* LaF3 (No. 62): WC theoretical smallest direct gap 6.281 eV; vs experimental value: LaF3 (P-3c1): band gap = 9.7 eV
* ferroelectric TaLiO3 (No. 161), +0.5% biaxial strain parallel to (0001): PBE strain-induced change in total energy 0.264 meV per atom, half-trace of the in-plane stress tensor (compression negative) 1.119 GPa
* ordered Zr0.5Hf0.5O2 (No. 115), +2% biaxial strain parallel to (001): SCAN theoretical smallest direct gap 4.467 eV
* AgAl7 (Pmmm): MACE-MPA-0 (machine-learned potential) B0 81 GPa
* WNbS4 (No. 187): rVV10 elastic constant C33 61.20 GPa, elastic constant C44 9.70 GPa
* ZrTi3N4 (Pm-3m): SevenNet-l3i5 (machine-learned potential) formation enthalpy -1.7 eV/atom
* FeCu2Ca3O6 (No. 123), +0.5% biaxial strain parallel to (001): PBEsol lattice strain Δd/d0 of the (001) planes -0.223 %
* ordered Si0.5Ge0.5 (No. 51), +2% biaxial strain parallel to (010): HSEsol theoretical electronic band gap 0.6 eV; vs experimental value: Si0.5Ge0.5 (alloy, amorphous): optical gap = 1.43 eV (film, hydrogenated a-Si,Ge:H, about 50 at.% Ge, magnetron sputtered, Tauc plot)